Simulation summary

Crystal, Space group, Case, Functional, Strain-induced change in total energy [meV atom⁻¹], Mean in-plane stress (negative in compression) [GPa]
β-NaS, -, (0001)-plane biaxial strain: +0.5%, DFT (PBEsol), 0.083, 0.371
MgCdSn2O6, #146, (0001)-plane biaxial strain: +2%, DFT (PBE), 9.231, 5.976